Calculated properties

According to B3LYP-D4/C-PCM, the breaking of the Si-O bond in a cluster model of SiO2, Si(OH)3-OSiH3, on reaction with H3PO4 in the aqueous phase (1 further explicit water, etchant at 1 mol/L, associative path) (remark: this method missed its lab check) has a ΔG(lower → upper point) at T = 25 °C using the barrier-determining pair from ωB97M-V of 76.2 kJ mol⁻¹.
According to B3LYP-D4/C-PCM, the aqueous cleavage of the Si-O bond of Si(OH)3-OC(O)CH3 (a cluster model of deposited SiO2) by acid hydrolysis with H3O⁺ (3 further explicit waters, etchant at 1 mol/L, associative path) (remark: this method missed its lab check; probably too high, as the hydronium must stay beside the bond) has a ΔG(lower → upper point) at T = 25 °C using the barrier-determining pair from ωB97M-V of 61.8 kJ mol⁻¹.